Simulation summary

compound; space group; method; result
Ba4BiAs2; I-42d, no. 122; r²SCAN+rVV10; "quadrupole coupling size (Bi) 18.4 MHz; highest NQR line (Bi) 3.06 MHz; field gradient Vzz (As) -4.24 ×10²¹ V/m²; field gradient's asymmetry (As) 0.18; quadrupole coupling size (As) 31.9 MHz; highest NQR line (As) 16.0 MHz"
InGaBi; P21/m; r²SCAN+rVV10; "quadrupole coupling size (Ga) 16.3 MHz; highest NQR line (Ga) 9.16 MHz; field gradient Vzz (Bi) -31.0 ×10²¹ V/m²; field gradient's asymmetry (Bi) 0.79; quadrupole coupling size (Bi) 316 MHz; highest NQR line (Bi) 50.0 MHz"
Ca2Fe2As2N; C2/m, no. 12; r2SCAN meta-GGA; "quadrupole coupling size (N) 0.679 MHz; highest NQR line (N) 0.526 MHz"
Sc4SiC2Bi; P-6m2, no. 187; r2SCAN meta-GGA; "quadrupole coupling size (Bi) 845 MHz; highest NQR line (Bi) 141 MHz"
Ba2CoBr6; P2_1/c, no. 14; r²SCAN+U+rVV10; "quadrupole coupling size (Co) 81.9 MHz; highest NQR line (Co) 17.5 MHz"
RhAgIn2; P4/mmm; r2SCAN meta-GGA; "quadrupole coupling size (In) 26.2 MHz; highest NQR line (In) 4.36 MHz"
CaNi4Ga8; I4/mmm, no. 139; r2SCAN meta-GGA; "quadrupole coupling size (Ni) 10.5 MHz; highest NQR line (Ni) 5.29 MHz"
CuZnGa; Pnma, no. 62; r2SCAN meta-GGA; "quadrupole coupling size (Zn) 15.2 MHz; highest NQR line (Zn) 4.46 MHz; field gradient Vzz (Ga) -7.71 ×10²¹ V/m²; field gradient's asymmetry (Ga) 0.39; quadrupole coupling size (Ga) 31.9 MHz; highest NQR line (Ga) 16.3 MHz"
RbTi2Cl8; P-1; r²SCAN+U+rVV10; "quadrupole coupling size (Ti) 21.8 MHz; highest NQR line (Ti) 4.48 MHz"
NbVW; Cmme, no. 67; r2SCAN meta-GGA; "quadrupole coupling size (V) 0.514 MHz; highest NQR line (V) 0.109 MHz; field gradient Vzz (W) 10.8 ×10²¹ V/m²; field gradient's asymmetry (W) 0.82"
C9H12N6OS; P-1, no. 2; r²SCAN+rVV10; "quadrupole coupling size (S) 38.6 MHz; highest NQR line (S) 21.1 MHz"
ZrAg2Zn; P4mm, no. 99; r2SCAN meta-GGA; "quadrupole coupling size (Zn) 0.747 MHz; highest NQR line (Zn) 0.224 MHz"